Calculated properties

crystal	system	theory	remark	result
pristine β-Si3N4(0001)	Si atom (bonded to 3 C and N; Si-C 1.86 to 1.88 Å, Si-N 1.88 Å) of intact adsorbed SiMe3(NHSiMe3), coverage 0.67 × 10¹⁴ cm⁻²	r2SCAN ΔSCF on r2SCAN+rVV10 geometries	its lab check passed, but had no case like this; the surface is metastable, as it has a lower form; at best metastable, as a reacted form is lower	Si 2p3/2 core ionization energy (relative to the vacuum level of the surface with no adsorbate, calibrated using one experimental peak) 106.91 eV; ΔEB(Si 2p3/2) relative to the substrate line 0.10 eV; Si 2p3/2 BE shift from the substrate line (initial-state part only) -0.15 eV; final-state component of the Si 2p3/2 CLS (referenced to the substrate line) 0.25 eV
Si0.5Ge0.5(100)-(2×1):Cl with one Cl per dimer atom	surface Si atom (bonded to Cl and 2 Ge, and to N of the adsorbate; 1.9 Å below the adsorbate-free surface's top heavy atom) beside reacted NF3 (split into FN (on Ge and Si), F (on Si) and F (on Ge)), coverage 0.82 × 10¹⁴ cm⁻²	HSE06 ΔSCF on r2SCAN+rVV10 geometries	one random arrangement of the alloy; other products may be lower	Si 2p3/2 core ionization energy (relative to the vacuum level of the surface with no adsorbate, calibrated using one experimental peak) 106.58 eV; ΔEB(Si 2p3/2) relative to the substrate line 1.14 eV
hydroxylated monoclinic ZrO2(-111), with 4.5 bridging OH per nm²	Si atom (bonded to H and 3 C) of intact adsorbed SiHMe3, coverage 0.75 per nm²	HSE06 ΔSCF on r2SCAN+rVV10 geometries	its lab check passed, but had no case like this	Si 2p3/2 core ionization energy (relative to the vacuum level of the surface with no adsorbate, calibrated using one experimental peak) 105.49 eV
Si(111):H with a single H on every topmost Si atom	surface Si atom (bonded to H and 3 Si, and to B of the adsorbate; level with the adsorbate-free surface's top heavy atom) beside intact adsorbed BH3, coverage 0.87 × 10¹⁴ cm⁻²	HSE06 ΔSCF on r2SCAN+rVV10 geometries	its lab check passed, but had no case like this	Si 2p3/2 core ionization energy (relative to the vacuum level of the surface with no adsorbate, calibrated using one experimental peak) 105.01 eV; ΔEB(Si 2p3/2) relative to the substrate line 0.94 eV
clean (110) surface of tantalum	Si atom (in H2Si2; bonded to H and Si, and to 4 Ta of the surface; one of 2 alike) of reacted Si2H6 (split into H2Si2 (on Ta) and 4 × H (on Ta)), coverage 0.81 × 10¹⁴ cm⁻²	r2SCAN ΔSCF on r2SCAN+rVV10 geometries	its lab check passed, but had no case like this; other products may be lower	Si 2p3/2 core-level binding energy relative to EF (calibrated against one experimental peak) 98.69 eV
α-cristobalite SiO2(101) slab with single (Q3) silanols at a coverage of 4.9 nm⁻²	Si atom (in C8H24GeO2SbSi2; bonded to 3 C and Sb; one of 2 alike) of the adsorbed product of the step O-Ge(OMe)3* + Sb(SiMe3)3 → O-Ge(OMe)2(Sb(SiMe3)2)* + SiMe3(OMe) (earlier: Ge(OMe)4 binds at O-H and loses OMe as MeOH), coverage 0.61 × 10¹⁴ cm⁻²	PBEsol ΔSCF on r2SCAN+rVV10 geometries	its lab check passed, but had no case like this; the product may have lower forms; less sure, as electrons probably drifted into a level that the hole pulls down	Si 2p3/2 core ionization energy (relative to the vacuum level of the surface with no adsorbate, calibrated using one experimental peak) 105.91 eV; ΔEB(Si 2p3/2) relative to the substrate line -2.49 eV
unterminated 4H-SiC(11-20) surface	surface Si atom (bonded to 3 C, and to S of the adsorbate; 0.1 Å above the adsorbate-free surface's top heavy atom) beside reacted H2S (split into SH (on Si) and H (on C)), coverage 0.93 × 10¹⁴ cm⁻²	PBEsol ΔSCF on r2SCAN+rVV10 geometries	its lab check passed, but had no case like this; other products may be lower	Si 2p3/2 core ionization energy (relative to the vacuum level of the surface with no adsorbate, calibrated using one experimental peak) 105.54 eV; ΔEB(Si 2p3/2) relative to the substrate line -0.03 eV